Simulation summary

Q: What does vdW-DF3-opt2 give for cubic Mn1 Mo2 W1 (space group F-43m) (remark: without LO-TO splitting)?
A: The highest optical phonon frequency at Γ is 244 1/cm.

Q: What does r²SCAN give for trigonal Al2 Co1 Cu1 Ni1 (space group P3m1) (remark: without LO-TO splitting)?
A: The highest optical phonon frequency at Γ is 405 1/cm.

Q: What does r²SCAN give for A15 V3Sn (-1.5% uniaxial strain along [110]) (remark: without LO-TO splitting)?
A: The highest optical phonon frequency at Γ is 269 1/cm.

Q: What does GGA-PBEsol give for orthorhombic HgSO4 (mercuric sulfate) (space group Pmn21) (remark: without LO-TO splitting)?
A: The highest optical phonon frequency at Γ is 1082 1/cm.

Task: estimate the HSE result for tetragonal InBi (indium bismuthide) (space group P4/nmm) (+2.25% shear strain between [100] and [001]) (remark: without LO-TO splitting).
Answer: highest optical phonon frequency at Γ 129 1/cm

Q: What does GGA-PBEsol give for AlPO4 (space group I-4) (remark: without LO-TO splitting)?
A: The highest optical phonon frequency at Γ is 1093 1/cm.

Q: What does PET-OMat-S (machine-learned potential) give for tetragonal Mo1 Ru4 Ti3 (space group P4/mmm) (remark: without LO-TO splitting)?
A: The highest optical phonon frequency at Γ is 351 1/cm.

Q: What does r²SCAN give for tetragonal As2 In4 N1 P1 (space group I-4) (remark: without LO-TO splitting)?
A: The highest optical phonon frequency at Γ is 478 1/cm.

Task: estimate the HSE result for orthorhombic Ca1 Se3 Sn2 (space group Immm) (+0.75% shear strain between [001] and [010]) (remark: doubtful: the cell may not be fully relaxed; without LO-TO splitting).
Answer: highest optical phonon frequency at Γ 185 1/cm

Task: estimate the HSE result for cubic ordered Sn0.375Ge0.625 (space group P-43m) (remark: without LO-TO splitting).
Answer: highest optical phonon frequency at Γ 256 1/cm

Q: What does GGA-PBEsol give for tetragonal Ge2 Hf2 Nb1 Ti1 (space group P-4m2) (remark: without LO-TO splitting)?
A: The highest optical phonon frequency at Γ is 331 1/cm.

Q: What does GGA-PBEsol give for orthorhombic Mo1 O8 V2 (space group Cmm2) (-2% uniaxial strain along [001]) (remark: without LO-TO splitting)?
A: The highest optical phonon frequency at Γ is 953 1/cm.